First-principles data

Calculations on a complex of Al-site Hf and an O monovacancy (HfAl–VO) in α-Al2O3 (charge 0, spin 1/2, about C1 symmetry, nucleus: O with 4 Al at 1.84 to 1.98 Å, 3.15 Å from the atom with the most spin) with HSE06 yield a ¹⁷O HFC principal value A_ii (lowest in magnitude) of -20.1 MHz, an oxygen-17 hyperfine interaction tensor eigenvalue with the middle absolute value of -20.3 MHz, a ¹⁷O HFC principal value A_ii (greatest in magnitude) of -30.4 MHz and a core-polarization contribution to the ¹⁷O isotropic hyperfine coupling constant of 2.27 MHz. With HSE06, we obtain for a complex of O-site C and Hf-site Zr (CO–ZrHf) in monoclinic HfO2 (P2_1/c, no. 14) (charge +3, spin 1/2, on the O site with 3 Hf at a mean 2.08 Å, about C1 symmetry, nucleus: O with 1 C at 1.40 Å and 3 Hf at 2.19 to 2.60 Å, 1.4 Å from the atom with the most spin) a ¹⁷O HFC principal value A_ii (lowest in magnitude) of 3.31 MHz, an oxygen-17 hyperfine interaction tensor eigenvalue with the middle absolute value of 6.50 MHz, a ¹⁷O HFC principal value A_ii (greatest in magnitude) of -41.8 MHz and a core-polarization contribution to the ¹⁷O isotropic hyperfine coupling constant of 11.3 MHz.